DFT results

| Compound | Symmetry | Case | Theory | Theoretical energy gap [eV] |
|---|---|---|---|---|
| Rb2CaH4 | I4/mmm | - | HSE06 | 4.43 |
| Fe2Pt | P-3m1, #164 | pressure: 5 GPa | HSE06 | 0.00 |
| Ag3Cu3Ga2 | Pmmm, #47 | - | LDA | 0.00 |
| Cs3NiO2 | P4_2/mnm, #136 | - | rSCAN | 0.00 |